Computed values

adsorbed cyclo[C(CH$_3$)(SiH$_2$)CHCHCHCH] → adsorbed methylcyclopentadienyl + adsorbed SiH$_2$ on HfSi(210), Si-terminated, axes b < c < a by rev-vdW-DF2 (remark: this method missed its lab check) -> transition-state energy relative to the adsorbed reactant 0.37 eV
reaction Ir(acac)3* → Ir(acac)2* + acac* on Ir(111) precovered with 3.7 CO per nm², 1.61 nm² cell, acac: acetylacetonate by rev-vdW-DF2 (remark: this method missed its lab check on clean surfaces' barriers; DFT didn't follow the whole path) -> transition-state energy relative to the adsorbed reactant 1.27 eV
the reaction H2* → 2 H* on Al-terminated NiAl(100) by optB88-vdW//rev-vdW-DF2 (remark: the same calculation in rev-vdW-DF2 missed its lab check) -> transition-state energy relative to the adsorbed reactant 0.22 eV, TS energy vs. gas-phase reactant 0.17 eV
dissociative step Si$_2$Cl$_6$* → 2 SiCl$_3$* on the Si-terminated CoSi$_2$(111) slab precovered to 5.4 Co nm⁻², periodic surface cell of 1.12 square nanometres by rev-vdW-DF2 (remark: this method missed its lab check on clean surfaces' barriers; the path may rise further; only an estimate, as no saddle converged) -> transition-state energy relative to the adsorbed reactant 0.09 eV, TS energy vs. gas-phase reactant -1.07 eV
the reaction SiH2I2* → SiHI2* + H* on Si-terminated NiSi2(111) precovered with 15.6 Ni per nm², 1.15 nm² cell by rev-vdW-DF2 (remark: this method missed its lab check on clean surfaces' barriers; an adsorbed state may be short-lived; it may split as it lands) -> transition-state energy relative to the adsorbed reactant 0.06 eV
the reaction SiH2I2* → SiHI2* + H* on Si-terminated tetragonal MoSi2(112) precovered with 3.6 (Cp) per nm², 1.65 nm² cell by rev-vdW-DF2 (remark: this method missed its lab check on clean surfaces' barriers; the layer rearranges into a higher form than its reference, and a lower one may exist; the search may have missed a lower arrangement of the layer; the barrier may be too low, as DFT didn't follow the whole path) -> transition-state energy relative to the adsorbed reactant 1.32 eV, reverse activation barrier from the separately adsorbed products 1.16 eV, TS energy vs. gas-phase reactant 0.91 eV
HCOOH* → CHOH* + O* on acac-precovered Mo(321) (1.8 acac/nm²), 1.67 nm² cell, acac: acetylacetonate by r²SCAN+rVV10//rev-vdW-DF2 (remark: the same calculation in rev-vdW-DF2 missed its lab check on clean surfaces' barriers; the layer has a lower arrangement that the search missed) -> transition-state energy relative to the adsorbed reactant 0.68 eV, reverse activation barrier from the separately adsorbed products 1.85 eV
SiH$_3$Br* dissociation into SiH$_3$* + Br* on ScSi(010) (Sc/Si termination, c < a < b setting) by RPBE//rev-vdW-DF2 (remark: the saddle has no imaginary mode on a rigid slab; it probably has a faster way to split; the saddle is mainly another motion than the bond's breaking) -> transition-state energy relative to the adsorbed reactant 0.03 eV, TS energy vs. gas-phase reactant -0.91 eV
I loss from adsorbed AlI$_3$ to give AlI$_2$* and I* on the Al/Co termination of CoAl(110) after preadsorption of 6.6 CO/nm², periodic surface cell of 0.91 square nanometres by r²SCAN+rVV10//rev-vdW-DF2 (remark: the same calculation in rev-vdW-DF2 missed its lab check on clean surfaces' barriers; the saddle has no imaginary mode on a rigid slab; the layer rearranges into a higher form than its reference, and a lower one may exist; the slab's lower magnetic state isn't used) -> transition-state energy relative to the adsorbed reactant 0.49 eV, TS energy vs. gas-phase reactant -1.20 eV
SiHCl$_3$* → SiHCl$_2$* + Cl* on the Ni-terminated (100) surface of δ-Ni$_2$Si (b < a < c setting) with 5.7 CO/nm² preadsorbed, periodic surface cell of 1.05 square nanometres by rev-vdW-DF2 (remark: this method missed its lab check on clean surfaces' barriers; the layer rearranges into a higher form than its reference, and a lower one may exist; it may split as it lands; the saddle has no imaginary mode on a rigid slab; the barrier may be too low, as DFT didn't follow the whole path) -> transition-state energy relative to the adsorbed reactant 0.47 eV
reaction Al(CH3CH(CH2)CH3)(acac)* → Al(acac)* + CH3CH(CH2)CH3* on Al/Cu-terminated η2-CuAl(001) (axes b < c < a), acac: acetylacetonate by RPBE//rev-vdW-DF2 (remark: the barrier may be too low, as DFT didn't follow the whole path; a much lower path may exist) -> transition-state energy relative to the adsorbed reactant 1.48 eV
AlH$_3$I* → AlH$_3$* + I* on Al/Cu-terminated θ-CuAl$_2$(101) by optB88-vdW//rev-vdW-DF2 (remark: the same calculation in rev-vdW-DF2 missed its lab check) -> transition-state energy relative to the adsorbed reactant 0.14 eV
SiFCH3(a) → SiCH3(a) + F(a) step on the C49-TiSi2(021) slab terminated by Si (bulk cell with a < c < b) by rev-vdW-DF2 (remark: this method missed its lab check) -> transition-state energy relative to the adsorbed reactant 0.57 eV
dissociation of adsorbed Al(CH$_3$)I into adsorbed Al(CH$_3$) and I on Cu(111) by optB88-vdW//rev-vdW-DF2 (remark: the same calculation in rev-vdW-DF2 missed its lab check; a bond is so stretched that an adsorbate may be little more than its pieces) -> transition-state energy relative to the adsorbed reactant 0.06 eV
reaction Ru(chd)(CO)3* → Ru(chd)(CO)2* + CO* on Al-terminated RuAl(100) precovered with 1.2 chd per nm², 1.61 nm² cell, chd: 1,3-cyclohexadiene by rev-vdW-DF2 (remark: this method missed its lab check on clean surfaces' barriers; the saddle has no imaginary mode on a rigid slab; DFT didn't follow the whole path) -> transition-state energy relative to the adsorbed reactant 0.95 eV
reaction Zn(iPr-amd)(C2H5)* → Zn(iPr-amd)* + C2H5* on Co(0001), iPr-amd: N,N'-diisopropylacetamidinate by r²SCAN+rVV10//rev-vdW-DF2 (remark: the same calculation in rev-vdW-DF2 missed its lab check) -> transition-state energy relative to the adsorbed reactant 0.43 eV, TS energy vs. gas-phase reactant -2.21 eV
the reaction Al(CH3)2F* → Al(CH3)F* + CH3* on Al-terminated Ni2Al3(10-11) by rev-vdW-DF2 (remark: this method missed its lab check) -> transition-state energy relative to the adsorbed reactant 0.23 eV, TS energy vs. gas-phase reactant -1.47 eV
reaction Sc(Me-amd)Cp2* → Sc(Me-amd)(Cp)* + (Cp)* on Al/Sc-terminated Al3Sc(111) precovered with 3.4 C2H5 per nm², 2.03 nm² cell, Me-amd: N,N'-dimethylacetamidinate by RPBE//rev-vdW-DF2 (remark: the reactant is unbound in this method, so this means little) -> transition-state energy relative to the adsorbed reactant 2.42 eV
ZrI$_4$(ads) → ZrI$_3$(ads) + I(ads) on Al-terminated D023-ZrAl$_3$(110) by rev-vdW-DF2 (remark: this method missed its lab check) -> transition-state energy relative to the adsorbed reactant 0.58 eV, TS energy vs. gas-phase reactant -2.19 eV
the reaction CCHCHCHCC* → CCHCHCHC* + C* on Si-terminated TiSi(210) (axes b < c < a) by optB88-vdW//rev-vdW-DF2 (remark: the same calculation in rev-vdW-DF2 missed its lab check) -> transition-state energy relative to the adsorbed reactant 1.21 eV
SiHCl$_3$(ads) → SiCl$_3$(ads) + H(ads) on clean Si-terminated ZrSi$_2$(021), axes c < a < b by rev-vdW-DF2 (remark: this method missed its lab check) -> transition-state energy relative to the adsorbed reactant 0.14 eV, TS energy vs. gas-phase reactant -0.25 eV
CH$_3$CH$_2$CH$_2$_ads → CH$_3$CH$_2$CH_ads + H_ads on silicon-terminated Mo$_5$Si$_3$(110) by rev-vdW-DF2 (remark: this method missed its lab check; the barrier may be too low, as DFT didn't follow the whole path) -> transition-state energy relative to the adsorbed reactant 0.77 eV
SiH$_2$Cl$_2$* → SiHCl$_2$* + H*, Ni/Si-terminated NiSi(111), 1.3 iPr-amd nm⁻² precoverage, 1.54 nm² cell, iPr-amd: N,N'-diisopropylacetamidinate by RPBE//rev-vdW-DF2 (remark: the saddle is mainly another motion than the bond's breaking; the reactant is unbound in this method, so this means little) -> transition-state energy relative to the adsorbed reactant 0.52 eV
reaction Ta(cyclo[CCHCHCHCH])(Cp)* → Ta(Cp)* + cyclo[CCHCHCHCH]* on N-terminated ε-TaN(10-11) by r²SCAN+rVV10//rev-vdW-DF2 (remark: the same calculation in rev-vdW-DF2 missed its lab check; an adsorbate's ring lies on the surface, and has nearly left its metal; a much lower path may exist) -> transition-state energy relative to the adsorbed reactant 1.82 eV
reaction CH3OH* → CH3* + OH* on Ru(0001) precovered with 3.1 Me-amd per nm², 1.59 nm² cell, Me-amd: N,N'-dimethylacetamidinate by RPBE//rev-vdW-DF2 (remark: the barrier may be too low, as DFT didn't follow the whole path; the reactant is unbound in this method, so this means little) -> transition-state energy relative to the adsorbed reactant 2.20 eV
the reaction SiH3N(CH3)2* → SiH2N(CH3)2* + H* on Co/Si-terminated CoSi(100) precovered with 3.4 N(CH3)2 per nm², 1.17 nm² cell by rev-vdW-DF2 (remark: this method missed its lab check on clean surfaces' barriers; the layer rearranges into a higher form than its reference, and a lower one may exist; it may split as it lands) -> transition-state energy relative to the adsorbed reactant 0.04 eV
reaction Ti(N(CH3)2)2Cl2* → Ti(CH3NCH2)(N(CH3)2)Cl2* + H* on Al-terminated γ-TiAl(110) precovered with 17.5 Al per nm², periodic surface cell of 1.37 square nanometres by RPBE//rev-vdW-DF2 (remark: the barrier may be too high, as the path starts above the reactants' lowest state; the barrier may be too low, as DFT didn't follow the whole path; the reactant is unbound in this method, so this means little) -> transition-state energy relative to the adsorbed reactant 0.82 eV
decomposition of CH$_2$N* to HCN* + H* on Ru/Si-terminated RuSi(110) in the CsCl structure type, preloaded with 14.4 Si/nm², periodic surface cell of 0.97 square nanometres by RPBE//rev-vdW-DF2 -> transition-state energy relative to the adsorbed reactant 1.98 eV, change in transition-state energy from the clean surface, with both energies relative to the gas 0.03 eV
dissociation of adsorbed N(CH$_3$)$_2$ into adsorbed CH$_3$NCH$_2$ and H on the C-covered, Si-terminated Mo$_3$Si(110) surface (8.9 C nm⁻²), periodic surface cell of 1.35 square nanometres by RPBE//rev-vdW-DF2 (remark: the surface itself rearranges; the barrier may be too high, as the path starts above the reactants' lowest state; the layer rearranges into a higher form than its reference, and a lower one may exist; may include a further rebuilding of the surface) -> transition-state energy relative to the adsorbed reactant 1.61 eV, reverse activation barrier from the separately adsorbed products 0.89 eV
the reaction (Cp)* → cyclo[CCHCHCHCH]* + H* on Pt(111) by RPBE//rev-vdW-DF2 -> transition-state energy relative to the adsorbed reactant 1.46 eV
Ir(CH$_2$CHCH$_2$)* → Ir(CH$_2$CHCH)* + H* on Si-terminated IrSi(011) (b < a < c) with 2.5 Cl nm⁻² preadsorbed, periodic surface cell of 1.57 square nanometres by RPBE//rev-vdW-DF2 (remark: the barrier may be too low, as DFT didn't follow the whole path) -> transition-state energy relative to the adsorbed reactant 1.92 eV, reverse activation barrier from the separately adsorbed products 1.06 eV, change in transition-state energy from the clean surface, with both energies relative to the gas 0.21 eV
decomposition of adsorbed Hf(NH)F to adsorbed HfF and adsorbed NH on Hf/N-terminated HfN(100) by rev-vdW-DF2 (remark: this method missed its lab check; the saddle has no imaginary mode on a rigid slab) -> transition-state energy relative to the adsorbed reactant 2.68 eV